Computed values

fluorite calcium fluoride, Na–vacancy complex (Na_Ca–V_F), in its lowest form at each charge
functional: HSE06
remark: not checked against measurements
transition level above valence band (0/-1): 8.28 eV
pressure coefficient of the transition level's height above the valence band (0/-1): 37 meV/GPa
pressure coefficient of the transition level's depth below the conduction band (0/-1): 39 meV/GPa

reaction Rh(C2H4)2(acac)* → Rh(C2H4)2* + acac* on Rh(211) precovered with 5.6 Al per nm², 1.78 nm² cell, acac: acetylacetonate
functional: harmonic transition-state theory on optB88-vdW//rev-vdW-DF2
remark: the same calculation in rev-vdW-DF2 missed its lab check on clean surfaces' barriers; it may split as it lands; may be too fast, as any rise to the separated fragments isn't counted
log10 of the forward rate constant in s⁻¹ (200 °C): 11.0
log10 of the forward rate constant in s⁻¹ (300 °C): 11.2
log10 of the forward rate constant in s⁻¹ (400 °C): 11.4

hydroxylated m-ZrO2(-111) surface with 2.3 nm⁻² terminal OH, 2.3 nm⁻² bridging OH and 2.3 nm⁻² H2O, reaction O-H* + WF6 → O-WF5* + HF (first ligand exchange), 1.33 nm² cell
functional: r²SCAN+rVV10
highest occupied level of the slab (before the step, relative to vacuum): -6.65 eV
lowest unoccupied level of the slab (before the step, relative to vacuum): -2.17 eV
highest occupied level of the slab (after the step, with any gaseous product gone, relative to vacuum): -7.27 eV
lowest unoccupied level of the slab (after the step, with any gaseous product gone, relative to vacuum): -3.98 eV

zinc-blende CdTe (F-43m), F on Te's site, net spin 1 μB at charge 0 and 0 μB at charge -1
functional: HSE06
remark: one charge is never the lowest (negative U); it has rearranged away from the named sites
transition level above valence band (0/-1): 0.97 eV
transition level below conduction band (0/-1): 0.54 eV

diamond(111):H with one H bonded to every top-layer C, C atom (in C6H18HfN3; bonded to 3 H and N; one of 6 alike) of the adsorbed product of the step C-H* + Hf(NMe2)4 → C-Hf(NMe2)3* + HNMe2, coverage 1.14 per nm²
functional: r²SCAN on r²SCAN+rVV10 geometries
remark: the product may have lower forms
Bader charge of C (ground state): 0.38 e
Bader charge of C (with the core hole, counting its charge): -0.76 e
adsorbate's gain of Bader electrons with the core hole (which overstates the charge transfer): 0.16
range of the initial-state C 1s shifts over the like atoms (highest less lowest): 0.10 eV

La,Ta-codoped polar orthorhombic Hf0.5Zr0.5O2 (Pca2₁) with 6.25% La and 6.25% Ta on the cation sites, (001) film at +2% biaxial strain, one quasi-random Hf14Zr14La2Ta2O64 cell
functional: r²SCAN+rVV10
effective coordination number of Ta: 6.1
mean bond length of Ta: 2.037 Å
effective coordination number of O: 3.2
mean bond length of O: 2.145 Å

β-ZrF4(100) bearing one additional ZrF4 unit, reaction Zr* + 4 F* + 3 H2(g) → ZrH3F(g) + 3 HF(g) at the added Zr atom (originally bonded to 6 F), 1.54 nm² cell
functional: RPBE//r²SCAN+rVV10
remark: r2SCAN+rVV10 missed its lab check on which materials etch
overall reaction energy per atom removed: 6.48 eV

wurtzite gallium nitride, In–H complex (In_Ga–H_i), net spin 1 μB at charge 0 and 0 μB at charge -1, in a metastable form at charge 0
functional: DD-r²SCAN
remark: one charge is never the lowest (negative U); the pair isn't bound at some charges
mass-weighted displacement ΔQ between the charge states (0/-1): 2.10 amu^½ Å
largest displacement of an atom between the charge states (0/-1): 0.25 Å

O diffusion into the Si-terminated ZrSi2(021) surface, axes c < a < b, the most weakly bound atom of an adsorbed layer of 9.8 O atoms/nm² (6 per cell), with the others left on the surface, from its most stable site on the surface to that up to 2.58 Å deep
functional: r²SCAN+rVV10 + harmonic transition-state theory on rescaled rev-vdW-DF2 geometries and vibrations
remark: not checked against measurements; magnetic, but relaxed without spin
log10 of the rate constant in s⁻¹ (200 °C): 3.1
log10 of the rate constant in s⁻¹ (300 °C): 4.9
log10 of the rate constant in s⁻¹ (400 °C): 6.1

ZrCp(NMe2)3 adsorbed on Ge(100)-(2×1), with one H on each dimer atom, coverage 0.78 per nm², intact
functional: r²SCAN+rVV10
remark: at best metastable, as a reacted form is lower in r2SCAN+rVV10
deformation energy of the surface: 0.01 eV
deformation energy of the adsorbate: 0.02 eV
interaction energy of the deformed adsorbate and surface: -0.72 eV
nonlocal dispersion term of the adsorption energy: -0.56 eV

α-cristobalite SiO2(101) surface with 4.9 single silanol groups per nm², band of the O-H stretch of OH bonded to Si (one mode per cell) at the reacting site before the step O-SiMe3* + InMe3 → O-InMe2* + SiMe4 (earlier: SiMe3(NMe2) binds at O-H and loses NMe2 as HNMe2), 1.6 nm² cell
functional: rev-vdW-DF2
remark: such values missed their lab check in r2SCAN+rVV10
harmonic wavenumber: 3653 cm-1

cubic boron arsenide (F-43m), Si–vacancy complex (Si_As–V_B), in its lowest form at each charge
functional: HSE06
remark: not checked against measurements
transition level above valence band (0/-1): 0.65 eV
pressure coefficient of the transition level's height above the valence band (0/-1): -10 meV/GPa
pressure coefficient of the transition level's depth below the conduction band (0/-1): 3 meV/GPa

tetragonal STO, Ni substitutional on Ti, charge -2, spin 1, about C4h symmetry, nucleus: Ni with 6 O at 2.04 Å, part of the defect and with the most spin
functional: r²SCAN on HSE06 geometries
remark: transition-metal guests' couplings missed their lab check; much of the isotropic part may be the PAW potential's error; some of the distortion may be the host's own; the orbital term is left out, and may be large
isotropic ⁶¹Ni hyperfine coupling a: 64.3 MHz

Sr-substituted m-phase Hf0.5Zr0.5O2 (P21/c) with a Sr cation fraction of 3.12% and a compensating O-vacancy fraction of 1.56%, clamped to the polar phase's (001) plane at +1% biaxial strain, in its own lowest orientation, one quasi-random Zr16Hf15SrO63 cell
functional: HSE06 on r²SCAN+rVV10 geometries
remark: not checked against measurements
highest filled level relative to the polar Pca21 film's (aligned at the anions): -0.03 eV
lowest empty level relative to the polar Pca21 film's (aligned at the anions): 0.22 eV

Al5Mo (R-3c), interstitial O next to a vacancy of Al, vacancy on the 12c Al site, in a hole beside the vacant site
functional: r²SCAN
remark: not checked against measurements
formation energy relative to that of O's most stable site (extreme Al-rich limit, where a native defect costs no energy): 0.98 eV
formation energy relative to that of O's most stable site (extreme Mo-rich limit, where a native defect costs no energy): 0.43 eV
formation energy relative to that of O's most stable site (chemical potentials midway between their two extremes): 0.71 eV

indium- and gadolinium-codoped wurtzite AlN, with 8.33% and 8.33% of cation sites occupied, respectively, stress-free, one quasi-random Al40In4Gd4N48 cell, single domain
functional: r²SCAN+rVV10
remark: not checked against measurements
piezoelectric constant e33: 1.48 C/m²
piezoelectric constant e31: -0.60 C/m²
piezoelectric constant e15: -0.38 C/m²
piezoelectric constant e31,f of a clamped film: -1.10 C/m²

α-tellurium dioxide, Ir substitutional on Te
functional: HSE06
remark: a further charge may be stable; the carriers may be the host's own; a charge may not be stable
lowest stable charge: -5 e

SnO2 in non-crystalline form, one He atom, at one cell's bottleneck, in a ring of 4 Sn and 4 O atoms, centred 1.56 Å from the nearest atom of the undisturbed glass, closest contacts He to O 1.96 Å and He to O 1.98 Å
functional: rev-vdW-DF2 on r²SCAN+rVV10 geometries
remark: not checked against measurements; a learned potential made the glass
barrier to permeation (highest point of the easiest path through the glass, relative to the free gas): 1.91 eV
barrier to diffusion (highest point of the easiest path through the glass, relative to the lowest site): 1.43 eV

the aqueous equilibrium [Ce(H2O)8]³⁺ + C4H5NO4²⁻ ⇌ [Ce(C4H5NO4)(H2O)6]⁺ + 2 H2O, ligand, in any protonation state: L-aspartate
functional: r²SCAN-D4/SMD//B3LYP-D4 with 12 explicit outer waters
remark: the same calculation in ωB97M-V/SMD missed its lab check; the method's mean absolute error on like measurements is 2.9 log units; Ce's f orbital was held fixed, which can move it by several kJ/mol
log10 of the binding constant at 25 °C: 9.7

baddeleyite-type hafnia, La–Ta complex (La_Hf–Ta_Hf), charge -1, spin 1/2, about C1 symmetry, nucleus: Hf with 7 O at 2.04 to 2.24 Å, 3.5 Å from the atom with the most spin
functional: PBEsol on HSE06 geometries
remark: hardly checked against measurements for such a metal; the isotropic part lacks core polarization
isotropic ¹⁷⁷Hf hyperfine coupling a: 4.38 MHz
axial ¹⁷⁷Hf hyperfine coupling b (A∥ = a + 2b): -0.22 MHz

complex formation equilibrium [Ce(H2O)8]³⁺ + C7H3NO4²⁻ ⇄ [Ce(C7H3NO4)(H2O)6]⁺ + 2 H2O in aqueous medium, ligand, in any protonation state: dipicolinate
functional: ωB97M-V/C-PCM//B3LYP-D4 with no outer waters
remark: the same calculation in ωB97M-V/SMD missed its lab check
log10 of the binding constant at 25 °C: 33.8

wurtzite aluminum nitride, C–Ga complex (C_N–Ga_Al), charge 0, spin 1/2, about C1 symmetry, nucleus: Al with 3 N at 1.87 to 1.89 Å and 1 C at 2.04 Å, 2.04 Å from the atom with the most spin
functional: HSE06
quadrupole coupling eQVzz/h of ²⁷Al: 10.5 MHz
field-gradient asymmetry η: 0.21
net spin on the atom (in its Voronoi cell): 0.088 electrons
net s spin on the atom (in its PAW sphere): 0.007 electrons
net p spin on the atom (in its PAW sphere): 0.041 electrons
net d spin on the atom (in its PAW sphere): 0.016 electrons

zinc blende ZnSe (F-43m), Ge substitutional on Zn, net spin 1 μB at charge +1 and 0 μB at charge 0
functional: HISS + one-dimensional multiphonon theory with HSE06 coupling
remark: from an extrapolated curve; other routes probably dominate; such values missed their lab check badly, and real capture can be far faster
direct multiphonon capture cross-section at 300 K (electron capture at charge +1): 1.7e-17 cm²

polar orthorhombic (Pca21) ZrO2 with Nd on 6.25% of the cation sites and compensating vacancies on 1.56% of the O sites, (111) film at -2% biaxial strain, one quasi-random Zr30Nd2O63 cell, uniform polarization reversal with the polar and spacer layers swapping roles
functional: r²SCAN+rVV10
remark: not checked against measurements
switching barrier: 37.1 meV per formula unit
energy of the reversed state relative to the start, with the dopants left in place: 26.3 meV per formula unit
spontaneous polarization (half the charge switched along c): 50.4 μC/cm²
spontaneous polarization (normal to the film): 30.1 μC/cm²

dititanium nitride (P42/mnm), anti-rutile-type structure, in tension along [100], other stresses relaxed
functional: r²SCAN
transverse strain (perpendicular to the load and to [010], at 15% tensile strain): -2.5 %
transverse strain (perpendicular to the load and to [010], at 17.5% tensile strain): -2.9 %
transverse strain (perpendicular to the load and to [010], at 20% tensile strain): -3.5 %
transverse strain (perpendicular to the load and to [010], at 22.5% tensile strain): -3.9 %
transverse strain (perpendicular to the load and to [010], at 25% tensile strain): -4.2 %
transverse strain (perpendicular to the load and to [010], at 27.5% tensile strain): -4.6 %

tungsten disilicide (I4/mmm), He interstitial migration, at the highest saddle for diffusion within the (001) plane, He next to 2 Si
functional: r²SCAN
shortest He-Si distance: 1.62 Å
distance of He from the nearest ideal Si site: 1.18 Å
length of He's hop: 1.20 Å

ordered Hf0.5Zr0.5O2 (Pc), Al–F complex (Al_Hf–F_O), polar orthorhombic phase, Hf and Zr in alternate (001) planes, charge +1, spin 1/2, on the O site with 2 Hf and 1 Zr at a mean 2.11 Å, about C1 symmetry, nucleus: O with 1 Al at 1.88 Å and 2 Zr at 2.05 to 2.22 Å, 2.65 Å from the atom with the most spin
functional: HSE06
remark: a lower, rearranged state exists; the sign means little, as η is near 1
quadrupole coupling eQVzz/h of ¹⁷O: 2.07 MHz
field-gradient asymmetry η: 0.94

wurtzite (B4) ZnO with a bare (10-10) surface, F atom (in F4W; bonded to W; one of 3 alike) of the adsorbed product of the step WF5* → WF4* + F* (earlier: WF6 dissociates at its bond to F), coverage 0.75 per nm²
functional: r²SCAN ΔSCF on r²SCAN+rVV10 geometries
remark: not checked against measurements; the product may have lower forms; less sure, as electrons probably drifted into a level that the hole pulls down
core-level F 1s binding-energy shift (relative to F bonded to W in gaseous WF6): -2.87 eV
final-state (screening) part of the F 1s shift (relative to F bonded to W in gaseous WF6): -1.46 eV

a-HfO2/1L-WSe2 heterostructure, Se atom (bonded to 3 W at 2.50 Å; 3.5 Å from the defect's centre; 1.4 Å into the monolayer WSe2 from the other interface) at a Se vacancy (charge -1; spin moment 1 μB; 1.6 Å into the monolayer WSe2 from the interface) in a stack
functional: HSE06 ΔSCF on HSE06+D3(BJ) geometries
remark: atoms' shifts narrowly missed their lab check; one small model of the interface; the mean of any spin-split line
core-level Se 3d binding-energy shift (relative to the same atom without the defect): -0.51 eV

amorphous InGaZnO4, reaction Ga-O + HBr → Ga-Br + H-O of one molecule with one Ga-O bond, at one 1.89 Å bond picked as typical, with the attacked Ga bonded to 5 O, and the leaving O to 2 Ga, 1 Zn and 1 In at angles of 97°, 99° and 136° to the bond
functional: r²SCAN+rVV10
remark: this method missed its lab check on reaction energies; a learned potential made the glass; other bonds change too; the search is unsure in glasses with a metal; the molecule falls apart with no barrier; the attacked bond doesn't fully break; includes a lasting rearrangement of the glass
free energy of reaction (each gas at 1 bar, 25 °C): 1.57 eV
free energy of reaction (each gas at 1 bar, 400 °C): 2.19 eV
free energy of reaction (each gas at 1 bar, 900 °C): 3.01 eV

TS3 for Ge–O bond cleavage in Ge(OH)3-OGe(OH)3 (GeO2 cluster model) by aqueous HF2⁻, 4 further explicit waters, etchant at 1 mol/L, associative path; at this point: Ge-O breaks
functional: B3LYP-D4/C-PCM
Ge-O distance (bond to the leaving group): 2.564 Å
magnitude of the imaginary frequency: 53 cm-1

O + SiCl(CH3)3 → OH + SiCl(CH2)(CH3)2 (abstraction, gas phase)
functional: PW6B95-D3(BJ)//ωB97X-D3(BJ)
remark: the same calculation in ωB97M-V missed its lab check on activation energies
activation enthalpy at 298 K (from separated reactants, triplet path): 10.5 kJ/mol